DFT results

r2SCAN+U gives TlFeP2O8 in C2/m an electron m* at 11° relative to the a–b plane normal of 0.95 m_e, an effective mass of electrons at an angle of 11° to the crystallographic a axis of 2.8 m_e and an electron mass parallel to the b-axis of 4.3 m_e.
r2SCAN meta-GGA predicts that Ba2Mg7H18 in P-1 has a m_e* at 14° from [101] of 0.72 m_e, a m_e* at 10° from [10−1] of 1.1 m_e and an electron effective mass at 5° from the normal to the ac plane of 2.2 m_e.
r2SCAN+rVV10 predicts that potassium lanthanum cadmium chloride (KLaCdCl6) in P-31c has an electron effective mass in the ab plane of 1.6 m_e and an electron mass parallel to the c-axis of 7.4 m_e.
r2SCAN+U+rVV10 predicts that cesium magnesium vanadium chloride (Cs2MgVCl6) in P-3m1 has an electron effective mass in the ab plane of 6.0 m_e and an electron mass parallel to the c-axis of 46 m_e.
r2SCAN meta-GGA gives ordered TiPtSn0.5Ge0.5 in Pm a m_e* at 7° from [101] of 0.72 m_e and an electron mass transverse to that direction of 0.81 m_e.
r2SCAN meta-GGA gives NpO5As in C2/c an electron mass parallel to the c-axis of 2.1 m_e and a conduction-band effective mass along the bc-plane normal of 7.8 m_e.
r2SCAN meta-GGA predicts that yttrium aluminum vanadium sulfide (Y3AlVS7) in P6_3 has an electron effective mass in the ab plane of 3.0 m_e and an electron mass parallel to the c-axis of 1.2 m_e.
r2SCAN meta-GGA gives barium neptunium tantalum oxide (Ba2NpTaO6) in C2/m an electron mass parallel to the b-axis of 0.48 m_e, an effective mass of electrons at an angle of 2° to the crystallographic c axis of 0.59 m_e and an electron effective mass at 2° from the normal to the bc plane of 10 m_e.
r2SCAN+rVV10 gives C12H13Cl3N4O in P-1 an effective mass of electrons at an angle of 3° to the crystallographic a axis of 2.5 m_e and an effective mass of electrons at an angle of 12° to the crystallographic b axis of 23 m_e.
r2SCAN meta-GGA predicts that CsLiPu2F8 in P2/m has an electron mass parallel to the c-axis of 16 m_e.
r2SCAN meta-GGA gives KCoHfSe3 in P21/m an electron mass parallel to the b-axis of 0.29 m_e, an electron effective mass at 6° from the normal to the bc plane of 1.1 m_e and an effective mass of electrons at an angle of 6° to the crystallographic c axis of 3.4 m_e.
r2SCAN+rVV10 predicts that C4H14F5N2Sc in Ibam has an electron mass parallel to the c-axis of 1.6 m_e.
r2SCAN+rVV10 predicts that Rb4RhGeCl12 in P4/mmm has an electron effective mass in the ab plane of 6.9 m_e.
r2SCAN meta-GGA predicts that MgBiAtO6 in P312 has an electron effective mass in the ab plane of 0.71 m_e and an electron mass parallel to the c-axis of 0.79 m_e.
r2SCAN+U gives calcium magnesium manganese chloride (CaMgMnCl6) in P4_2nm an electron effective mass in the ab plane of 27 m_e and an electron mass parallel to the c-axis of 2.6 m_e.
r2SCAN meta-GGA predicts that AgTeO3 in P2_1/c has an effective mass of electrons at an angle of 8° to the crystallographic a axis of 0.70 m_e, an electron mass parallel to the b-axis of 1.2 m_e and an electron m* at 8° relative to the a–b plane normal of 1.6 m_e.
r2SCAN+U predicts that sodium lithium vanadium chloride (Na2LiVCl6) in R3 has an electron effective mass in the ab plane of 8.0 m_e and an electron mass parallel to the c-axis of 8.7 m_e.
r2SCAN+rVV10 gives cesium samarium copper sulfide (CsSm2CuS4) in Cmcm an electron effective mass along the a axis of 0.30 m_e, an electron mass parallel to the b-axis of 0.98 m_e and an electron mass parallel to the c-axis of 1.8 m_e.
r2SCAN+rVV10 gives BaCa4Te5 in C2/m a m_e* at 21° from [101] of 0.47 m_e and an electron mass transverse to that direction of 0.34 m_e.
r2SCAN+rVV10 predicts that C18H28Cl2F10P2Pd in P-1 has a m_e* at 12° from [10−1] of 42 m_e.
r2SCAN meta-GGA gives potassium lithium lead oxide (K2Li2PbO4) in C2/m an electron mass parallel to the b-axis of 0.45 m_e, an electron effective mass along the a axis of 0.48 m_e and an out-of-plane (⊥ ab) electron effective mass m* of 0.64 m_e.
r2SCAN+rVV10 predicts that OsICl6 in C2/m has an electron m* at 12° relative to the a–b plane normal of 1.4 m_e, an effective mass of electrons at an angle of 12° to the crystallographic a axis of 2.3 m_e and an electron mass parallel to the b-axis of 18 m_e.
r2SCAN+rVV10 gives lithium barium bismuth sulfide (LiBaBiS3) in P2_1/m an electron mass parallel to the b-axis of 0.19 m_e, an effective mass of electrons at an angle of 3° to the crystallographic a axis of 0.64 m_e and an electron m* at 3° relative to the a–b plane normal of 9.1 m_e.
r2SCAN meta-GGA gives beta-Li3PO4 in Pmn21 an electron mass parallel to the b-axis of 0.61 m_e, an electron effective mass along the a axis of 0.63 m_e and an electron mass parallel to the c-axis of 0.64 m_e.